DFT results

compound & method & remark & result \\
\hline
crystalline Mo3WN4/a-HfO2 gate stack & r2SCAN meta-GGA & a learned potential made the glass & separated-electrode WF 4.866 eV; ideal work of separation with unrelaxed surfaces 2.359 J/m^2 \\
Ca(001) on W2B(101) (CuAl2 structure) & r²SCAN+rVV10 & - & work of separation W_sep 2.30 J/m^2; adhesion energy W_ad (capped at twice the metal's surface energy) 1.10 J/m^2; wetting angle 0 deg; interfacial separation 2.19 Å \\
β-SiB3(010) with a fcc Co(110) overlayer & r²SCAN+rVV10 & - & shortest interatomic distance across the interface 2.08 Å; interfacial dipole energy 0.16 eV \\
cubic LiCl(100) with a C15 YRh2(100) overlayer & r²SCAN+rVV10 & - & shortest interatomic distance across the interface 2.49 Å; interfacial dipole energy 1.25 eV \\
Er3Si5/Si(110), with segregated Ga & r2SCAN meta-GGA & - & areal energy density of the interface 0.55 J/m^2 \\
tetragonal LuPO4(110) with a cubic CsF(100) overlayer & r²SCAN+rVV10 & - & work of separation W_sep 0.62 J/m^2; shortest interatomic distance across the interface 2.10 Å; interfacial dipole energy -2.85 eV \\
IrSn2/O-terminated diamond(100) & r²SCAN with HSE06 band edges & this method failed its lab check & Schottky barrier to the conduction band 2.65 eV; Schottky barrier to the valence band 2.65 eV \\
RhSb/GaN(000-1) & r2SCAN meta-GGA & - & areal energy density of the interface 2.11 J/m^2 \\
cubic ScNiBi(110) on top of tetragonal Ga2AsP(112) [zincblende (110)] & r²SCAN+rVV10 with HSE06 band edges & - & valence band offset of ScNiBi with respect to Ga2AsP 0.80 eV; conduction band offset of ScNiBi with respect to Ga2AsP -0.75 eV \\
cubic InSb(100) with a tetragonal BaHfN2(001) overlayer & r²SCAN+rVV10 & - & work of separation W_sep 1.09 J/m^2; shortest interatomic distance across the interface 2.09 Å; interfacial dipole energy -2.82 eV \\
tetragonal ZrO2(100) with a cubic CdS(110) overlayer & r²SCAN+rVV10 & - & work of separation W_sep 0.64 J/m^2; shortest interatomic distance across the interface 2.25 Å; interfacial dipole energy 1.23 eV \\
Mo0.25W0.75S2/WSeS vdW heterojunction & r²SCAN+rVV10 & - & binding energy E_b 17.76 meV/Å²; interlayer spacing 3.378 Å; interface dipole potential step 0.01 eV \\